First-principles data

ωB97M-V//ωB97X-D3(BJ) run on the gas-phase dissociation InCl3(NH3)⁺ → InCl2(NH3)⁺ + Cl (remark: not checked against measurements) finished: dissociation energy (T = 0 K) = 0.83 eV
r2SCAN+rVV10 run on Pca2₁ ZrO2 with 6.25% Si on the cation sites, zero stress, single Zr30Si2O64 SQS, single domain, axis 1 ∥ long axis, axis 3 ∥ P (fluorite reference) (remark: not checked against measurements) finished: piezoelectric coefficient e33 = -1.63 C m⁻², piezoelectric coefficient e31 = -1.64 C m⁻², piezoelectric coefficient e32 = -1.65 C m⁻², piezoelectric coefficient e15 = -0.30 C m⁻², piezoelectric coefficient e24 = 0.83 C m⁻²